Formula	Case	Method	Remark	Initial-state O 1s binding energy relative to the average for oxygen in the defect-free film [eV]	Initial-state ΔBE(O 1s) vs. the same atom without the defect [eV]
amorphous InGaZnO₄ quenched at 270 K/ps	O atom (bonded to 1 In and 2 Ga; 3.31 Å from the defect) at an O vacancy with one H 2.7 Å away (charge -1; as H on metal; the missing O was bonded to 1 In, 1 Ga and 1 Zn; the metals nearest to the vacant site are In at 1.3 Å, Ga at 1.6 Å, Zn at 2.7 Å, In at 3.1 Å and Ga at 3.4 Å)	r2SCAN	not checked against measurements; a learned potential made the glass; metals trap two of the electrons, and in HSE06 such forms are almost never as stable as charge +1; without the cell's charged background, about 0.2 eV higher per unit of positive charge; with the core hole its sign may differ	-0.36	-0.23